First-principles data

When the Y-Mg-Al compound Y6MgAl3 [P21/m, No. 11] is calculated with DFT (r2SCAN), the atomic volume is 26 Å3/atom. When La5In2Sn2 [Cmce] is calculated with DFT (r2SCAN), the average atomic basin volume of lanthanum from Bader analysis is 27.3 Å³, the average atomic basin volume of indium from Bader analysis is 44.3 Å³ and the average atomic basin volume of tin from Bader analysis is 39.8 Å³. We ran r2SCAN shifted to the HSE06 gap on AgNpTiO6 [P-31c] and found that its refractive index extrapolated to infinite wavelength is 2.59, its high-frequency dielectric constant ε∞ is 6.71, its real refractive index (589 nm) is 3.16, its long-wavelength birefringence is 0.299, its Δn at 589 nm is 0.298 and its direct absorption onset at α = 1 μm⁻¹ is 1.95 eV. We ran r2SCAN with spin–orbit coupling on Cs3KAs2O5 [Cm] and found that its r²SCAN energy gap with spin-orbit interaction is 3.03 eV.